transition-state theory on r2SCAN+rVV10 run on amorphous SiO2 with 4.1×10¹⁴ OH/cm², reaction [C2H2N3]* + HfCl4 → Cl* + [C2H2N3]HfCl3 at a full inhibitor layer of 1,2,4-triazole (bound by triazole + OH* → C2H2N3* + H2O; 3.4 per nm²), 1.45 nm² periodic slab, gas held at 10 Pa (remark: not checked against measurements; an unconfirmed saddle; one patch of a glass that a learned potential made; the slab has a lower form; with estimated vibrations) finished: log10 of the site-normalized net reaction rate in s⁻¹ at 150 °C, with competing channels neglected = -10.1, log10 of the site-normalized net reaction rate in s⁻¹ at 250 °C, with competing channels neglected = -5.7, log10 of the site-normalized net reaction rate in s⁻¹ at 350 °C, with competing channels neglected = -3.7
transition-state theory on optB88-vdW//r2SCAN+rVV10 run on Cu2O(100) with 5.6 bridging OH per nm² (a model of copper's native oxide), carrying the product of O-H* + Ru(PhEt)(Et-chd) → O-Ru(PhEt)(Et-chd·H)*, reaction Ru(PhEt)(Et-chd·H)* + H2 → RuH(PhEt)(Et-chd·H)* + H* (with that H on an atom that held the fragment), 1.43 nm² periodic slab, gas held at 10 Pa (remark: not checked against measurements; a by-product's leaving isn't counted; a lower path may exist; a product has no bond to the surface, and might desorb; other bonds change too; with estimated vibrations) finished: log10 of the site-normalized net reaction rate in s⁻¹ at 150 °C, with competing channels neglected = -9.0, log10 of the site-normalized net reaction rate in s⁻¹ at 250 °C, with competing channels neglected = -6.5, log10 of the site-normalized net reaction rate in s⁻¹ at 350 °C, with competing channels neglected = -4.8, log10 of the site-normalized net reaction rate in s⁻¹ at 450 °C, with competing channels neglected = -4.4
transition-state theory on r2SCAN+rVV10 run on a-Si3N4 with 4.3 NH2/nm² and 4.3 NH/nm², reaction [C5H7O2]* + HfCp2Cl2 → Cl* + [C5H7O2]Hf(C5H5)2Cl (HfCp2Cl2 = dichlorobis(cyclopentadienyl)hafnium) at a full inhibitor layer of acetylacetone (enol) (bound by Hacac + NH2* → C5H7O2* + NH3; 3.4 per nm²), less one molecule per cell,, 1.16 nm² periodic slab, gas held at 10 Pa (remark: not checked against measurements; a higher saddle may lie on the way; a spectator ligand has slipped on or left its metal; from a constrained structure, not a true saddle; its edge-sharing tetrahedra may be unusually reactive; one patch of a glass that a learned potential made; the slab has a lower form; with estimated vibrations) finished: log10 of the site-normalized net reaction rate in s⁻¹ at 150 °C, with competing channels neglected = -36.5, log10 of the site-normalized net reaction rate in s⁻¹ at 250 °C, with competing channels neglected = -30.0, log10 of the site-normalized net reaction rate in s⁻¹ at 350 °C, with competing channels neglected = -25.5
transition-state theory on ωB97M-V//r2SCAN+rVV10 run on amorphous HfO2 with 6.7×10¹⁴ OH/cm², reaction C4H10O3P* + H2 → BuPO3H2 + H* at a full inhibitor layer of butylphosphonic acid (bound by BuPO3H2 + OH* → PC4H10O3* + H2O; 3.3 per nm²), 1.19 nm² periodic slab, gas held at 10 Pa (remark: r2SCAN+rVV10 missed its lab check on layers' densities and losses; one patch of a glass that a learned potential made; the loss may only thin the layer) finished: log10 of the site-normalized net reaction rate in s⁻¹ at 150 °C, with competing channels neglected = -35.1, log10 of the site-normalized net reaction rate in s⁻¹ at 250 °C, with competing channels neglected = -26.4, log10 of the site-normalized net reaction rate in s⁻¹ at 350 °C, with competing channels neglected = -20.5, log10 of the site-normalized net reaction rate in s⁻¹ at 450 °C, with competing channels neglected = -16.2